Simulation summary

Ru(Me-amd)2(CO) adsorbed on Ru(10-11), Me-amd: N,N'-dimethylacetamidinate by rev-vdW-DF2 → Ru-C bond length within the adsorbate 2.08 Å, C-O bond length within the adsorbate 1.20 Å